monoclinic (P21/c) HfO2 with C on 3.12% of the anion sites and compensating vacancies on 3.12% of the O sites (stress-free, Hf32C2O60 cell) was studied in r2SCAN+rVV10, where its average low-frequency dielectric constant at constant strain equals 17.2, its lowest principal static dielectric constant at constant strain equals 14.9, its median principal value of the static relative permittivity tensor, constant strain equals 18.0 and its largest principal static dielectric constant at fixed strain equals 18.5.

Zn_4 on clean tetragonal W2N(001) (β-Mo2N structure) (before reaction with the surface) was studied in DFT (PBEsol) (remark: the same calculation in r2SCAN+rVV10 missed its lab check; the surface is metastable, as it has a lower form), where its heaped or upright form energy, taken relative to the flat-lying form equals 1.65 eV.

Within PBEsol (partly with r2SCAN force constants) + T-matrix and Boltzmann transport, interstitial B in diamond-cubic Ge (Fd-3m) (charge -1, no free-carrier scattering, 1e20 defects/cm³) (remark: the same calculation in r2SCAN missed its lab check on dopants that give free carriers; rough, as its electronic state depends on the k-points; the host's gap nearly or wholly closes in this functional; sensitive to a small gap between the defect's levels) is found to have a thermal conductivity (lattice part, 200 K) of 34.7 W/(m K), a thermal conductivity (lattice part, 400 K) of 20.3 W/(m K) and a thermal conductivity (lattice part, 600 K) of 14.4 W/(m K).

MoO2F2* dissociation to MoO2F* + F* on O/Mo(110) with 10.7 O atoms/nm² (simulation cell of 1.12 nm² in the surface plane) was studied in RPBE//rev-vdW-DF2 (remark: the layer rearranges into a higher form than its reference, and a lower one may exist; the layer has a lower arrangement that the search missed), where its activation energy from the adsorbed reactant equals 0.35 eV.

C on O's site next to a vacancy of O in β-Ga2O3 (C2/m) (charge -1, spin 1/2, on the O site with 3 Ga at a mean 1.91 Å and the O site with 4 Ga at a mean 2.01 Å, about Cs symmetry, nucleus: C with 4 Ga at 1.93 to 1.96 Å, part of the defect, 4.1 Å from the atom with the most spin) was studied in PBEsol on HSE06 geometries (remark: this charge is never the stable one), where its carbon-13 contact hyperfine coupling equals 32.2 MHz, its ¹³C anisotropic hyperfine parameter b (A∥ = a + 2b) equals 4.96 MHz and its Voronoi atomic spin population ρ equals 0.053 electrons.

O(i) migration in dimolybdenum carbide (Mo2C) (#60) (O at the maximum of the energy profile for [001] diffusion, with 4 Mo and 2 C as neighbors) was studied in r2SCAN meta-GGA, where its shortest O-Mo interatomic distance equals 1.97 Å, its shortest O-C interatomic distance equals 2.53 Å, its d(O–nearest ideal Mo site) equals 1.66 Å and its O hop length equals 0.98 Å.

Within PBEsol ΔSCF on r2SCAN+rVV10 geometries, a C atom (in a molecule with no bond to the surface; bonded to 3 H and N; one of 4 alike) of intact adsorbed tetramethylethylenediamine on α-cristobalite SiO2(101) with 4.9 Q³ silanols/nm² (coverage = 0.61/nm2) (remark: not checked against measurements) is found to have a core-level C 1s binding-energy shift (relative to C bonded to 3 H and N in gaseous tmeda) of 0.58 eV.

A Zn atom (bonded to 4 O at 1.97 to 2.01 Å) in amorphous oxide of In and Zn in the atomic ratio 2:1 (pristine, quenched model 6) was studied in HSE06 on r2SCAN geometries (remark: such values missed their lab check; a learned potential made the glass), where its ⁶⁷Zn C_Q equals -16.5 MHz.

Within r2SCAN-D4/SMD//B3LYP-D4, the Ge-Ge bond-breaking attack of HF2⁻(aq) on the GeH2(GeH3)-GeH3 cluster model of germanium (4 additional explicit water molecules, 1 M etchant, direct pathway without adduct formation) (remark: this method missed its lab check; no saddle was found, so a constrained structure stands in for it) is found to have a Gibbs free energy of the first transition state (Ge-F bond formation and Ge-Ge bond cleavage) relative to the separated reactants at 25 °C of 144.1 kJ/mol.

the gas-phase reaction TiH3F + H2 → TiH4 + HF was studied in CCSD(T)//ωB97X-D3(BJ) (remark: the same calculation in ωB97M-V missed its lab check on transition metals' reaction enthalpies), where its enthalpy of reaction at 298 K equals 234.2 kJ/mol.

SrZrO3 in the perovskite structure with 1 Zn and 2 La substituting for Zr and Sr, respectively, per 8 f.u. (stress-free P1 cell, most stable ordering found, pseudocubic frame with a ≤ b ≤ c) was studied in r2SCAN+rVV10 (remark: not checked against measurements; the cell is polar, so this may be a frozen ferroelectric's response; includes local shifts around the defects), where its polarization P from ionic displacements and formal charges equals 4.3 μC/cm².

cubic rocksalt (B1) GaN with beryllium and tin substituting 4.17% and 4.17% of the cations, respectively (no applied stress, one SQS realization with cell contents Ga44Be2Sn2N48) was studied in r2SCAN+rVV10 (remark: not checked against measurements), where its cell parameter a equals 4.227 Å.

Within ωB97M-V/C-PCM//B3LYP-D4, Si–Si bond rupture on H₂O attack in aqueous medium (silicon represented by the cluster Si(SiH3)F2–SiH3) (associative pathway in pure water, 6 extra explicit H2O) (remark: this method missed its lab check) is found to have a ΔG of the reactant complex vs. separated reactants (25 °C) of 21.8 kJ/mol, a G(TS1) − G(separated reactants) for Si–O bond formation with H transfer at 25 °C of 47.7 kJ/mol, a G_rel of the 1st intermediate (adduct, T = 25 °C, referenced to separated reactants) of 28.5 kJ/mol, a Gibbs free energy of TS2 (Si–Si bond cleavage) relative to the separated reactants at 25 °C of 78.9 kJ/mol, a Gibbs energy of the 2nd intermediate with respect to the infinitely separated reactants at 25 °C (bond ruptured, new group attached to the centre) of 73.2 kJ/mol and a Gibbs energy ΔG of the post-reactive complex relative to the reactants at infinite separation (25 °C) of -93.9 kJ/mol.

Within PBEsol on HSE06 geometries, Au on Si's site next to Sb on Si's site in diamond cubic Si (Fd-3m) (charge +1, spin 1/2, about Cs symmetry, nucleus: Au with 3 Si at 2.41 to 2.42 Å and 1 Sb at 2.61 Å, part of the defect, 2.42 Å from the atom with the most spin) (remark: the ground state is unsure) is found to have a Voronoi atomic spin population ρ of 0.139 electrons.

interstitial W in amorphous Zr2Al2O7 (charge: 0, configurational average over supercells) was studied in r2SCAN meta-GGA (remark: not checked against measurements; a learned potential made the glass; an electronic state is unsure; a lower path may be missing), where its overall barrier to travel 10 Å from the most stable position equals 3.75 eV.

The vacancy-Zr pair (v(N)–Zr(Al)) in aluminum nitride (AlN) (charge 0, spin 1, about Cs symmetry, nucleus: Zr with 4 N at 2.10 to 2.86 Å, part of the defect and with the most spin) was studied in PBEsol on HSE06 geometries (remark: hardly checked against measurements for such a metal; much of the isotropic part may be the PAW potential's error; the isotropic part is numerically unsure by about 3 MHz; the orbital term is left out, and may be large; the isotropic part lacks core polarization), where its isotropic hyperfine parameter a for zirconium-91 equals 14.6 MHz.

Within RPBE//rev-vdW-DF2, NiI adsorbed on the Al-terminated Ni2Al3(10-11) surface (remark: the same calculation in rev-vdW-DF2 missed its lab check) is found to have a ΔEf (vs. Ni(s), HI(g), H2(g)) of -2.35 eV.

Within r2SCAN meta-GGA, Li on Ga's site next to O on N's site in wurtzite GaN (P63mc) (charge -1, atom: Li with 3 N at 2.00 to 2.01 Å and 1 O at 2.12 Å, part of the defect) is found to have a Li Bader charge q (ground state) of 0.84 e.

Within r2SCAN meta-GGA, a Zn atom (bonded to 4 O; 3.65 Å from the defect) at interstitial H (charge +1; as a hydroxyl; nearest metals Ga at 2.4 Å, Zn at 2.5 Å, Zn at 2.6 Å, Zn at 2.8 Å and Ga at 2.9 Å) in amorphous oxide of Ga and Zn in the atomic ratio 1:2 (remark: not checked against measurements; a learned potential made the glass; includes a lasting rearrangement of the glass; without the cell's charged background, about 0.2 eV higher per unit of positive charge; with the core hole its sign may differ) is found to have an initial-state chemical shift of the Zn 1s binding energy from its mean in the defect-free film of 0.09 eV and an initial-state ΔBE(Zn 1s) vs. the same atom without the defect of -0.08 eV.

The Zr-La pair (Zr(Al)–La(Al)) in sapphire (alumina) (charge 0, spin 1/2, about C3 symmetry, nucleus: Al with 6 O at 1.84 to 2.01 Å, 3.56 Å from the atom with the most spin, mean of 3 alike) was studied in r2SCAN on HSE06 geometries, where its ²⁷Al CQ equals -4.31 MHz and its Voronoi atomic spin population ρ equals 0.001 electrons.

Within HSE06 on r2SCAN geometries, a Ga atom (bonded to 4 O; 3.56 Å from the defect) at an O vacancy (charge +2; the missing O was bonded to 1 Ga and 3 Zn; nearest metals Ga at 2.0 Å, Zn at 2.1 Å, Zn at 2.7 Å, Zn at 2.8 Å and Ga at 3.4 Å) in amorphous InGaZnO_x (In/Ga/Zn molar ratio 1/3/6) (remark: such values missed their lab check; a learned potential made the glass) is found to have a ⁷¹Ga C_Q of 11.0 MHz.

The ligand transfer F* + SiBr(CH3)3 → Br* + SiF(CH3)3, which hands Br to a top Zn atom (originally bonded to 4 F and 1 O) on fluorinated w-ZnO(10-10) (11.9 F/nm²) (lateral cell area of 1.34 nm²) was studied in transition-state theory on rev-vdW-DF2//r2SCAN+rVV10 (remark: r2SCAN+rVV10 missed its lab check on barriers; the barrier may be largely the molecule's release from another site; the surface is metastable, as it has a lower form), where its log10 of the unimolecular rate constant in s⁻¹ at 150 °C, adsorbed state to transition state equals 4.1, its log10 of the unimolecular rate constant in s⁻¹ at 250 °C, adsorbed state to transition state equals 5.7 and its log10 of the unimolecular rate constant in s⁻¹ at 350 °C, adsorbed state to transition state equals 6.8.

Hf-site Os (Os(Hf)) in baddeleyite-type hafnium oxide (charge +2, spin 1, about C1 symmetry, nucleus: O with 1 Os at 2.01 Å and 3 Hf at 2.19 to 2.32 Å, 2.01 Å from the atom with the most spin) was studied in HSE06 hybrid DFT, where its smallest-magnitude principal value of the ¹⁷O hyperfine tensor equals -2.96 MHz, its ¹⁷O HFC principal value Aii (second largest in magnitude) equals 4.46 MHz, its oxygen-17 hyperfine interaction tensor eigenvalue farthest from zero equals -11.7 MHz and its core correction A1c to the ¹⁷O Fermi-contact hyperfine coupling equals 3.44 MHz.

the reaction 3 [AlH(CH3)2]2(g) + 1/2 [ScI3]2(g) → Al3Sc(s) + 3 AlI(g) + 3 H2(g) + 12 CH3(g) was studied in CCSD(T) with measured sublimation enthalpies and rev-vdW-DF2's formation energy of the solid, where its ΔrH(298 K) equals 27.01 eV.

Within r2SCAN+rVV10 on rescaled r2SCAN geometries, interstitial N in RuTi (Pm-3m) (under 1 bar of N2, if no compound forms) (remark: not checked against measurements) is found to have a log10 of the equilibrium concentration of dissolved N in atoms per host atom at 400 °C of -2.1 and a log10 of the equilibrium concentration of dissolved N in atoms per host atom at 800 °C of -2.8.

Within rev-vdW-DF2, IrCl3 adsorbed on Si-terminated IrSi(011) (axes b < a < c) precovered with 3.8 N(CH3)2 per nm² (simulation cell of 1.57 nm² in the surface plane) (remark: the layer rearranges into a higher form than its reference, and a lower one may exist; an adsorbed state may be short-lived; it may split as it lands) is found to have a net charge of the adsorbed species by Bader analysis of -1.84 e, an adsorbate-induced work function change of 0.80 eV and a wavenumber of the stiffest harmonic adsorbate mode of 312 1/cm.

An O atom (bonded to 2 In and 2 Ga; 3.28 Å from the defect) at an O vacancy (charge 0; the missing O was bonded to 1 In and 2 Zn; nearest metals Zn at 1.8 Å, In at 1.8 Å, Zn at 1.8 Å, In at 3.4 Å and In at 3.4 Å) in amorphous InGaZnO_x (In/Ga/Zn molar ratio 1/3/2) was studied in r2SCAN meta-GGA (remark: such values missed their lab check; a learned potential made the glass), where its C_Q (e²qQ/h) of ¹⁷O equals -3.22 MHz and its electric field gradient asymmetry parameter equals 0.54.

Within HSE06 on r2SCAN+rVV10 geometries, a bilayer of GaSe-type In2SSe (Se-In-In-S from the bottom) on GaSe-type In2SSe (S-In-In-Se from the bottom) in AbbA BccB stacking (sites lettered from the bottom, anions in capitals) (remark: not checked against measurements) is found to have a computed bandgap of 2.03 eV.

Within RPBE at r2SCAN's lattice, the P-As pair (P(Te)–As(Te)) in cadmium telluride (CdTe) (charge +2, C1 symmetry, local vibrational mode: the 3rd highest of 5 found about its light atoms) (remark: the defect has a further local mode, which wasn't calculated) is found to have an ω_harm (64-site cell, 1 k-point) of 279 1/cm.

N at the O site near the Al0.25Ga0.75N(0001) interface with Al2O3 on top (interface 2 between Al0.25Ga0.75N (N face, (000-1)) and amorphous Al2O3, 2.9 Å into the Al2O3, 3 Al nearest neighbours) was studied in HSE06 hybrid DFT (remark: one site in one model; this method missed its lab check), where its position of the vertical 0 → -1 level above the top of the valence band of Al0.25Ga0.75N equals 3.11 eV, its Franck-Condon shift in the final state of the 0 → -1 charge transition equals 1.21 eV, its position of the vertical -1 → 0 level above the top of the valence band of Al0.25Ga0.75N equals 0.72 eV, its Franck-Condon shift in the final state of the -1 → 0 charge transition equals 1.17 eV and its configuration coordinate displacement ΔQ for the 0/-1 transition equals 1.7 amu^½ Å.

Within r2SCAN+rVV10, a short-circuited Pt(001)/BaTiO3(001)/Pt(001) capacitor with a tetragonal P4mm film (17 cation planes thick, ending in TiO2, fcc Pt strained to fit the film, abrupt single-domain model, with Hf in place of all the outermost cations at its top interface, polarized toward the top interface, reached by spontaneous reversal from the opposite polarity, planes counted from the interface that the polarization points away from) (remark: not checked against measurements) is found to have a polar cation–anion off-centring along the film normal in cation layer 1 of 0.06 Å, a polar cation–anion off-centring along the film normal in cation layer 2 of 0.14 Å, a polar cation–anion off-centring along the film normal in cation layer 3 of 0.15 Å, a polar cation–anion off-centring along the film normal in cation layer 4 of 0.14 Å, a polar cation–anion off-centring along the film normal in cation layer 5 of 0.15 Å and a polar cation–anion off-centring along the film normal in cation layer 6 of 0.14 Å.

An O atom (bonded to 1 In and 3 Zn; 3.14 Å from the defect) at interstitial H (charge -1; as H on metal; nearest metals Zn at 1.7 Å, In at 1.9 Å, Zn at 2.5 Å, Ga at 2.9 Å and In at 3.2 Å) in amorphous InGaZnO_x (In/Ga/Zn molar ratio 5/1/3) was studied in r2SCAN meta-GGA (remark: such values missed their lab check; a learned potential made the glass; usually not the lowest form at this charge), where its C_Q (e²qQ/h) of ¹⁷O equals 2.35 MHz and its electric field gradient asymmetry parameter equals 0.17.